DFT results

We ran r²SCAN on CuSb3(PO4)6 [R3] and found that its valence band effective density of states N_v at 300 K is 9.9e+20 per cm³, its separation of the two highest valence bands in the VBM spin channel is 0.00 eV and its splitting between the highest spin-up and highest spin-down valence states is 0.08 eV. When ScZrFeCu [F-43m] is calculated with r²SCAN, the magnetic moment per atom is 0.12 μB/atom.